(-111)-oriented monoclinic HfO2 after surface hydroxylation (2.3 × 10¹⁴ terminal and 2.3 × 10¹⁴ bridging OH groups/cm²), surface Hf atom (bonded to 7 O; 1.6 Å below the adsorbate-free surface's top heavy atom) beside intact adsorbed SiH2(NMe2)2, surface coverage 0.76 nm⁻² by PBEsol ΔSCF on r2SCAN+rVV10 geometries (remark: its lab check passed, but had no case like this; its calibration, in a metal, may not carry over; a bond of the surface opens; less sure for a transition metal in a compound) → core-level Hf 4f7/2 binding energy (from the vacuum level of the adsorbate-free surface, calibrated to one measured line) 20.90 eV